With ωB97M-V/SMD//B3LYP-D4, we obtain for the transition state in the aqueous oxidation of the Ge-Ge bond of GeH(GeH3)2-GeH3 (a cluster model of germanium) by H2O2 with NH3 (3 further explicit waters, etchant at 1 mol/L, its parts already together, one-step oxidation; at this point: 2 Ge-O bonds form, Ge-Ge breaks and O-O breaks) a Ge-Ge Wiberg bond order (bond to the leaving group) of 0.72, an intrinsic atomic orbital charge on the central Ge of 0.12 e, an intrinsic atomic orbital charge on the leaving Ge of 0.40 e and a Ge-O Wiberg bond order (forming bond) of 0.25. With ωB97M-V/SMD//B3LYP-D4, we obtain for the transition state in the aqueous oxidation of the Ge-Ge bond of Ge(GeH3)2(OH)-GeH3 (a cluster model of germanium) by H2SO5 (3 further explicit waters, etchant at 1 mol/L, its parts already together, one-step oxidation; at this point: 2 Ge-O bonds form, Ge-Ge breaks, O-O breaks and H transfer) (remark: probably too high, as this functional overestimates saddles with a long O-O bond) a Ge-Ge Wiberg bond order (bond to the leaving group) of 0.73, an intrinsic atomic orbital charge on the central Ge of 0.47 e, an intrinsic atomic orbital charge on the leaving Ge of 0.38 e and a Ge-O Wiberg bond order (forming bond) of 0.23.